Computed values

compound & case & theory & remark & E$_a$ for desorption of the gaseous product (Arrhenius, 250 °C) [eV] & decadic logarithm of the rate constant for release of the gaseous product from the surface in s⁻¹ at 250 °C \\
\hline
aminated m-HfO$_2$(001) slab carrying bridge-bonded NH$_2$ (3.8 nm⁻²) and bridge-bonded OH (3.8 nm⁻²) & reaction O-H* + HfCl4 → O-HfCl3* + HCl, 1.06 nm² cell, gas at 10 Pa & transition-state theory on ωB97M-V//r2SCAN+rVV10 & not checked against measurements; the slab has a lower form & 0.45 & 11.3 \\
amorphous Si3N4 with 4.3 NH2 and 4.3 NH per nm², carrying the product of N-H* + Ru(dmpd)2 → N-Ru(dmpd)* + Hdmpd & reaction Ru(dmpd)* + H2 → RuH* + Hdmpd, 1.16 nm² cell, gas at 10 Pa & transition-state theory on rev-vdW-DF2//r2SCAN+rVV10 & not checked against measurements; its edge-sharing tetrahedra may be unusually reactive; one patch of a glass that a learned potential made; the precursor's own reaction is doubtful; the slab has a lower form & 2.36 & -2.7 \\
amorphous SiO$_2$ with 4.1 OH per 100 Å² of surface & reaction C7H5O2* + H* → PhCOOH at a full inhibitor layer of benzoic acid (bound by PhCOOH + OH* → C7H5O2* + H2O; 3.4 per nm²), 1.45 nm² cell & transition-state theory on optB88-vdW//r2SCAN+rVV10 & r2SCAN+rVV10 missed its lab check on layers' densities and losses; one patch of a glass that a learned potential made; the slab has a lower form; with estimated vibrations & 1.01 & 7.6 \\